Calculated properties

ordered Mg0.5Zn0.5Te (R3m), -1.5% uniaxial strain along [11-20] by GGA-PBEsol => mean atomic volume 30 Å^3/atom
ScIn4GaN6 (P3m1), +1% biaxial strain in the (0001) plane by DFT-LDA => strain-induced change in total energy 2.088 meV per atom, mean in-plane stress σ∥ (positive = tensile) 2.474 GPa
rutile-type chromium dioxide, +1% uniaxial strain along [001] by PBEsol+U => magnetization M 0.7 μB per atom; vs experiment: unstrained CrO2 (P42/mnm): saturation moment per atom = 0.667 μB (0 K)
CoAuC2 (Amm2), on the lattice of CoCuC2 by GGA-PBE => mean density of states in a window of roughly ±0.2 eV centred on EF 0.564 states/eV per atom, mean magnitude of the group velocity on the Fermi surface 2.973 10⁵ m/s, spin polarisation of the electronic states near the Fermi level -17.57 %, largest atomic spin magnetic moment 0.671 μ_B
CaMgW2S8 (I-4) by PET-OMAD-S (machine-learned potential) => frequency of the lowest Γ-point optical mode (negative values denote imaginary frequencies) 37.65 cm^-1
CaF2-type nickel disilicide, +2% uniaxial strain along [111] by PET-OMAD-S (machine-learned potential) (remark: without LO-TO splitting) => highest-frequency Γ mode without LO–TO splitting 320 cm^-1
Sc2In2AlN5 (I4mm) by revPBE => calculated bandgap 0.3 eV
In2GaSb3 (Imm2), +3.6% uniaxial strain along [100] by vdW-DF-cx => σ_uniaxial (tensile > 0) 1.885 GPa
ordered Zn0.5Hg0.5S (P-4m2), +1.5% uniaxial strain along [100] by Stillinger-Weber (force field) => frequency of the lowest Γ-point optical mode (negative values denote imaginary frequencies) 91.99 cm^-1
ScMn2Co5B2 (P4/mbm) by GGA-PBE => a 8.598 Å, c-axis length 2.936 Å
cubic perovskite barium zirconate, -2.25% biaxial strain in the (001) plane by GGA-PBEsol => calculated min. direct gap 3.273 eV; vs experiment: unstrained BaZrO3 (cubic perovskite, Pm-3m): smallest direct gap = 5.3 eV (Γ-Γ)
lithium orthoantimonate (I4/mmm) by HSE06 hybrid DFT => calculated bandgap 3.5 eV